Calculated properties

Calculations on the product complex of the gas-phase ligand exchange Cu(iPr-amd) + Al(C2H5)3 → Cu(C2H5) + Al(iPr-amd)(C2H5)2 (singlet; iPr-amd: N,N'-diisopropylacetamidinate) with ωB97X-D3(BJ) yield an order of the additional copper-hydrogen bond between the two reacting species from Mayer analysis of 0.14, a C–Al distance for the extra bond between the two reactants of 2.35 Å, an order of the additional carbon-aluminum bond between the two reacting species from Mayer analysis of 0.14 and a Hirshfeld charge of the first reactant fragment of 0.32 e.